monoclinic HfO2 (space group P21/c), Pb on Hf's site, charge -2, atom: Pb with 7 O at 2.25 to 2.55 Å, part of the defect; HSE06 ΔSCF on r2SCAN geometries (remark: such values missed their lab check, which had only other elements; the frozen core may make Pb's shifts too large); Pb 4f BE shift referenced to the lead-on-hafnium defect with charge 0: -2.01 eV